Simulation summary

4H-SiC(0001), with one OH on each top Si atom, etch step (*C)3Si(OH) + HF(g) + H2O(g) → (*C)3SiF + H2O(g) + H2O(g) (HF replacing OH, with H2O as the proton's relay), 0.98 nm² cell; HSE06-D3(BJ)//r2SCAN+rVV10 with a ωB97M-V cluster correction (remark: not checked against measurements; on the hexagonally stacked one of this polytype's two terraces); co-adsorption energy of the two reactant molecules (negative if bound): -0.92 eV; overall reaction energy (isolated reactants to isolated products): -0.12 eV; E(adsorbed products) − E(separated reactants): -1.14 eV; desorption energy E_des of both gas-phase products: 1.01 eV
tetragonal (P42/nmc) ZrO2 with Nd on 12.5% of the cation sites and compensating vacancies on 3.12% of the O sites, stress-free, one quasi-random Zr28Nd4O62 cell; r2SCAN+rVV10; average volume per cation: 34.38 Å^3
pristine (100) facet of Cu, ordered monolayer of the phosphonic acid C4H11O3P (R-PO(OH)2 → RPO3* + H2, R = butyl), 4.51 molecules per nm², 2 per cell; rev-vdW-DF2; number of gauche torsions along the tails, N_g: 0 per cell; mean number of adsorbate–substrate bonds: 4 per molecule; mean O_ads–Cu_surf bond length: 1.97 Å
gas-phase dissociative electron attachment e⁻ + AuMe2 → AuMe⁻ + CH3; ωB97M-V//ωB97X-D3(BJ) (remark: not checked against measurements); thermochemical threshold at 0 K: 0.52 eV
SiClF on a NiSi(010) surface terminated by both Ni and Si atoms (indexed with b < a < c); rev-vdW-DF2; net adsorbate charge (Bader partitioning of the electron density): -0.26 e; work function change upon adsorption at one adsorbate per 1.16 nm²: 0.17 eV; highest unscaled harmonic adsorbate frequency ω_max: 838 cm-1
trigonal Te in P3_121, Ti_i defect; HSE (remark: an unsure finite-size correction; a lower state may be missing; spin-orbit coupling matters here, and is left out; less sure for a partly filled d or f shell; a charge may not be stable; this method missed its lab check); (+2/+1) double donor level above the valence band: 0.26 eV; (+2/+1) double donor level below the conduction band: 0.46 eV
amorphous SiO2 with 4.1 OH per nm², phenylphosphonic acid adsorbed, 1.45 nm² cell, gas at 10 Pa; transition-state theory on HSE06-D3(BJ)//r2SCAN+rVV10 (remark: not checked against measurements; one patch of a glass that a learned potential made; the slab has a lower form); log10 θ_eq of the intact molecule at 250 °C, neglecting reactions: 0.0
HCN* dissociation to CN* + H* on the Al3Sc(111) surface exposing both Al and Sc; optB88-vdW//rev-vdW-DF2 (remark: not checked against measurements; the surface itself rearranges); energy of reaction with all species adsorbed separately: -0.09 eV